Calculated properties

A Zn atom (bonded to 4 O; 3.47 Å from the defect) at an O vacancy holding one H (charge -1; as H on metal; the missing O was bonded to 2 In and 1 Zn; nearest metals In at 1.9 Å, In at 2.0 Å, In at 2.6 Å, Ga at 3.2 Å and Ga at 3.3 Å) in amorphous InGaZnO₄ quenched at 270 K/ps was studied in r2SCAN (remark: not checked against measurements; a learned potential made the glass; metals trap two of the electrons, and in HSE06 such forms are almost never as stable as charge +1; includes a lasting rearrangement of the glass; without the cell's charged background, about 0.2 eV higher per unit of positive charge; with the core hole its sign may differ), where its initial-state Zn 1s core-level binding energy shift relative to the Zn average in the defect-free film equals -0.09 eV and its Zn 1s BE shift (initial state only, same atom, defective minus pristine) equals 0.10 eV.